formula; symmetry; system; theory; electron effective mass m* [mₑ]
Cs2Pb2Br3I3; Pmm2; using the Cs2Pb2Cl3I3 cell parameters; PBE; 0.20
scandium indium gallium oxide (Sc2InGaO6); R3; -; LDA; 0.48